binary-encounter-Bethe (BEB) theory on G0W0 levels//ωB97X-D3(BJ) gives gaseous SnH3(CF3) (name: trihydrido(trifluoromethyl)tin) (remark: not checked against measurements) a total electron-impact ionization cross section at 12 eV of 0.0233 Å², a total electron-impact ionization cross section at 15 eV of 0.759 Å², a total electron-impact ionization cross section at 20 eV of 2.58 Å², a total electron-impact ionization cross section at 30 eV of 5.79 Å², a total electron-impact ionization cross section at 50 eV of 8.63 Å² and a total electron-impact ionization cross section at 70 eV of 9.52 Å².
RPBE//rev-vdW-DF2 gives C adsorbed on the Si-terminated (112) surface of tetragonal WSi$_{2}$ with 4.8 preadsorbed Cl atoms per nm² (1.24 nm² cell) (remark: the same calculation in rev-vdW-DF2 missed its lab check on clean surfaces) an energy of formation from CH$_{4}$(g) and H$_{2}$(g) of 2.73 eV.
LAK on r²SCAN geometries gives an O vacancy holding one H (charge 0; as H on metal; the missing O was bonded to 3 Ga; nearest metals Ga at 1.6 Å, Ga at 1.7 Å, Ga at 2.3 Å, Ga at 3.3 Å and Ga at 3.4 Å) in amorphous ternary oxide containing gallium and zinc in a mole ratio of 5 to 1 (remark: not checked against measurements; a learned potential made the glass; this form is never the stable one in HSE06) a standard deviation of the full EPR spectrum due to In, Ga and H hyperfine splittings of 106.9 mT, a second-moment width √M$_{2}$ of the full In, Ga and H ESR hyperfine envelope omitting the nucleus with the largest share of M$_{2}$ of 11.5 mT and a spin participation number divided by the number of atoms in the cell (N ≈ 170) of 0.036.
DD-r²SCAN predicts that the $\mathrm{F_{i}}$–$\mathrm{Bi_{Si}}$ pair in diamond cubic Si in #227 (in its lowest form at each charge) has an Ω$_{rel}$ at q = 0 of 23.1 Å³, a biaxial strain coefficient of the formation energy, (001) plane, tensile strain positive, charge state q = 0 of -181 meV/%, a strain derivative of the defect formation energy for uniaxial stress along [110] (tensile strain positive), charge state 0, minimum over defect orientations of -86 meV/% and a strain derivative of the defect formation energy for uniaxial stress along [110] (tensile strain positive), charge state 0, maximum over defect orientations of -84 meV/%.
PBE0-D3(BJ)//ωB97X-D3(BJ) predicts that the gas-phase reaction BCl$_{3}$ + CH$_{3}$SH → BCl$_{2}$SCH$_{3}$ + HCl (remark: the same calculation in ωB97M-V missed its lab check on activation energies) has an enthalpy of the singlet transition state relative to the separated reactants at 298 K of 44.2 kJ/mol.
r²SCAN+rVV10 + harmonic transition-state theory on rescaled r²SCAN geometries and vibrations predicts that diffusion of interstitial O in Ta$_{2}$C in #164 (in the fastest direction, within the (001) plane, under 1 bar each of H2O and H2, as if the solution stayed dilute and no compound formed) (remark: not checked against measurements; one saddle of the network is mostly a move of host atoms, with an assumed prefactor; beyond the dilute limit, so only a formal value) has a log10 permeability in atoms/(m·s) at 100 °C of -3.9, a log10 permeability in atoms/(m·s) at 400 °C of 6.8 and a log10 permeability in atoms/(m·s) at 800 °C of 11.9.
r²SCAN predicts that the $\mathrm{Si_{La}}$–$\mathrm{N_{O}}$ pair in A-La$_{2}$O$_{3}$ (charge +3, at a 4-fold site of O, C1 symmetry, local vibrational mode: the highest of 5, mainly a stretch of O-N) (remark: its lab check passed, but had no case like this) has a harmonic vibrational frequency of 1076 1/cm, a localised-mode wavenumber in the harmonic approximation for ¹⁵N rather than ¹⁴N on the defect's N site of 1057 1/cm and a ¹⁸O-labelled mode wavenumber in the harmonic approximation (label replacing one ¹⁶O at 1.37 Å from the N of the defect) of 1051 1/cm.
r²SCAN+rVV10//rev-vdW-DF2 predicts that the reaction Al(CH3)2(Cp)* → Al(CH3)(Cp)* + CH3* on Al-terminated Ni2Al3(10-11) (remark: the same calculation in rev-vdW-DF2 missed its lab check; an adsorbate's ring lies on the surface, and has nearly left its metal) has a barrier height from the adsorbed reactant to the transition state of 0.48 eV.